* Zn5SSe2Te2 (space group R3m): Stillinger-Weber (force field) frequency of the lowest Γ-point optical mode (negative values denote imaginary frequencies) 42.32 cm⁻¹
* BiSbSe2Te (space group R3m): PBE+D3(BJ) frequency of the lowest Γ-point optical mode (negative values denote imaginary frequencies) 50.21 cm⁻¹
* NiCuSi (space group F-43m): PET-OMat-S (machine-learned potential) frequency of the lowest Γ-point optical mode (negative values denote imaginary frequencies) 219.2 cm⁻¹
* YVAl6 (space group I4mm, no. 107): PET-OMat-S (machine-learned potential) frequency of the lowest Γ-point optical mode (negative values denote imaginary frequencies) 123.4 cm⁻¹
* InGa2Al2Sb5 (space group R3m, no. 160): GGA-PBE frequency of the lowest Γ-point optical mode (negative values denote imaginary frequencies) 29.82 cm⁻¹
* LiMnS2 (space group R-3m): MACE-MPA-0 (machine-learned potential) (remark: not the ground state) frequency of the lowest Γ-point optical mode (negative values denote imaginary frequencies) 130.0 cm⁻¹
* LuScSbBi (space group R3m, no. 160): PET-OMAD-S (machine-learned potential) frequency of the lowest Γ-point optical mode (negative values denote imaginary frequencies) 84.69 cm⁻¹
* MgCd2ZnS4 (space group P3m1, no. 156): GGA-PBEsol frequency of the lowest Γ-point optical mode (negative values denote imaginary frequencies) 34.88 cm⁻¹
* Li2CoTiO4 (space group C2/m, no. 12): CHGNet 0.3.0 (machine-learned potential) frequency of the lowest Γ-point optical mode (negative values denote imaginary frequencies) 74.78 cm⁻¹
* In2PBr (space group Pmn21): LDA frequency of the lowest Γ-point optical mode (negative values denote imaginary frequencies) 30.35 cm⁻¹
* ordered PbS0.8Se0.2 (space group Immm, no. 71): PET-OMat-S (machine-learned potential) frequency of the lowest Γ-point optical mode (negative values denote imaginary frequencies) 12.24 cm⁻¹
* Y2ScInN4 (space group R-3m, no. 166): SevenNet-l3i5 (machine-learned potential) frequency of the lowest Γ-point optical mode (negative values denote imaginary frequencies) 93.35 cm⁻¹
* FeNiB (space group Ima2, no. 46): SevenNet-0 (machine-learned potential) frequency of the lowest Γ-point optical mode (negative values denote imaginary frequencies) -259.0 cm⁻¹
* Ga3SeS2 (space group C2/m): SevenNet-l3i5+D3(BJ) (machine-learned potential) frequency of the lowest Γ-point optical mode (negative values denote imaginary frequencies) 52.49 cm⁻¹
* In3Al2As2Sb3 (space group Imm2, no. 44): PET-OMat-S (machine-learned potential) frequency of the lowest Γ-point optical mode (negative values denote imaginary frequencies) 38.05 cm⁻¹
* TiNbAl6 (space group C2/m): PET-OMAD-S (machine-learned potential) frequency of the lowest Γ-point optical mode (negative values denote imaginary frequencies) 162.4 cm⁻¹